lead(II) selenite (R3m) was studied in r2SCAN+rVV10, where its mass per unit volume equals 6.77 g/cm³, its energy above the convex hull of competing phases equals 44 meV atom⁻¹ and its cohesive energy (E_coh) equals 3.99 eV/atom. As measured, PbSeO3 (monoclinic, P21/m) has a density of 7 g/cm³ (298 K).

Within DFT-r2SCAN, Bi3NaSn (P21/m) is found to have a mass per unit volume of 7.77 g/cm³, an energy above the convex hull of competing phases of 66 meV atom⁻¹, a cohesive energy (E_coh) of 2.33 eV/atom and a density of states at the Fermi energy of 0.248 per eV per atom.

NNa2 (Fmmm) was studied in rev-vdW-DF2, where its mass per unit volume equals 1.35 g/cm³ and its density of states at the Fermi energy equals 0.534 per eV per atom.

LiHf4TiCo5Sb4Te2 (P3m1) was studied in DFT-r2SCAN, where its mass per unit volume equals 9.26 g/cm³, its energy above the convex hull of competing phases equals 31 meV atom⁻¹ and its cohesive energy (E_coh) equals 4.83 eV/atom.

Within r2SCAN+U, Mg2FeF6 (P42/mnm) is found to have a mass per unit volume of 3.56 g/cm³ and an energy above the convex hull of competing phases of 6 meV atom⁻¹.

As12CoFe18Ho5 (P-62m) was studied in DFT-r2SCAN, where its mass per unit volume equals 8.42 g/cm³, its energy above the convex hull of competing phases equals 105 meV atom⁻¹ and its density of states at the Fermi energy equals 0.43 per eV per atom.

Within DFT-r2SCAN, NSnTi3 (Cmcm) is found to have a mass per unit volume of 6.14 g/cm³, an energy above the convex hull of competing phases of -32 meV atom⁻¹, a cohesive energy (E_coh) of 5.50 eV/atom and a density of states at the Fermi energy of 0.62 per eV per atom.

Within DFT-r2SCAN, TiOs3B8 (P63/mmc) is found to have a mass per unit volume of 10.84 g/cm³, an energy above the convex hull of competing phases of 72 meV atom⁻¹, a cohesive energy (E_coh) of 6.89 eV/atom and a density of states at the Fermi energy of 0.24 per eV per atom.

Within DFT-r2SCAN, MgNaTl (P4/nmm) is found to have a mass per unit volume of 5.13 g/cm³, a cohesive energy (E_coh) of 1.70 eV/atom and a density of states at the Fermi energy of 0.561 per eV per atom.

Within DFT-r2SCAN, AsCa2Lu2NaS4 (C2/m) is found to have a mass per unit volume of 4.85 g/cm³, an energy above the convex hull of competing phases of 56 meV atom⁻¹ and a cohesive energy (E_coh) of 4.97 eV/atom.

Within DFT-r2SCAN, As2La4NdO6P2Ru4 (I4/mmm) is found to have a mass per unit volume of 6.94 g/cm³ and a density of states at the Fermi energy of 0.263 per eV per atom.

AgCu2Sc3Se6 (P2/m) was studied in DFT-r2SCAN, where its mass per unit volume equals 5.49 g/cm³, its energy above the convex hull of competing phases equals 21 meV atom⁻¹ and its cohesive energy (E_coh) equals 4.43 eV/atom.

Within DFT-r2SCAN, PaFeC2 (P4/nmm) is found to have a mass per unit volume of 10.82 g/cm³, a cohesive energy (E_coh) of 6.84 eV/atom and a density of states at the Fermi energy of 0.41 per eV per atom.

Ba4Al4Ge3Si (P63/mmc) was studied in r2SCAN+rVV10, where its mass per unit volume equals 4.48 g/cm³, its energy above the convex hull of competing phases equals -3 meV atom⁻¹, its cohesive energy (E_coh) equals 3.97 eV/atom and its density of states at the Fermi energy equals 0.44 per eV per atom.

Within DFT-r2SCAN, Pt3RhW2 (Pmn21) is found to have a mass per unit volume of 19.50 g/cm³, an energy above the convex hull of competing phases of 72 meV atom⁻¹, a cohesive energy (E_coh) of 6.67 eV/atom and a density of states at the Fermi energy of 0.75 per eV per atom.

Within r2SCAN+rVV10, HfTeW (P4/nmm) is found to have a mass per unit volume of 12.53 g/cm³, an energy above the convex hull of competing phases of 238 meV atom⁻¹, a cohesive energy (E_coh) of 6.19 eV/atom and a density of states at the Fermi energy of 0.26 per eV per atom.